Simulation summary

Formula, Space group, Theory, Remark, Result
Pd4Se(112), P-421c, the study of adsorption in HSE06 (starting from r²SCAN's structures), on one of two sides that nearly tie, adsorption energy E_ads of CH3 calculated with the HSE06 hybrid functional 0.93 eV; HSE06 adsorption energy of C relative to that of CH3 1.48 eV
CaNi3Sb2(100), C2/m, the study of adsorption in HSE06 (starting from r²SCAN's structures), -, adsorption energy E_ads of CH3 calculated with the HSE06 hybrid functional 0.70 eV